| crystal | space group | theory | lowest optical phonon at the zone centre (negative if imaginary) [cm⁻¹] |
|---|---|---|---|
| InAl4As4Sb | I-4m2 | PBEsol | 50.77 |